Simulation summary

InAl3P4 (space group P-43m), Re on Al's site, an ordered alloy / DD-RSH-CAM / nearest-neighbour Re–P distance, charge state +2: 2.30 Å / off-centre displacement of the Re atom at charge +2: 0.02 Å / nearest-neighbour Re–P distance, charge state +1: 2.31 Å / off-centre displacement of the Re atom at charge +1: 0.01 Å / nearest-neighbour Re–P distance, charge state 0: 2.31 Å / off-centre displacement of the Re atom at charge 0: 0.01 Å